Simulation summary

| compound | symmetry | method | average volume per atom [Å3/atom] |
|---|---|---|---|
| GaIr2Zn | #225 | vdW-DF-cx | 13.8 |
| AlBiS | #36 | SCAN | 27.4 |
| tricesium hexafluoroscandate (Cs3ScF6) | #225 | HSE06 | 22.8 |
| BCTa4 | #127 | PET-OMat-S (machine-learned potential) | 13.5 |
| S2Sc2Se | #71 | MS-PBEl | 23.5 |
| AgBiNi3Pb2 | #8 | r²SCAN | 18.9 |
| CuAuNiSn2 | P3m1 | SG4 | 17.2 |
| CuGa3Sc2 | #156 | r²SCAN | 17.2 |